Simulation summary

When a bilayer of α-In2Se3 (fourfold side up) on α-In2Se3 (fourfold side down) in AbBcA BcAaB stacking (sites lettered from the bottom, anions in capitals) is calculated with rev-vdW-DF2 (remark: not checked against measurements), the VBM relative to the vacuum level above is -5.223 eV and the EC − E_vac,top is -4.775 eV.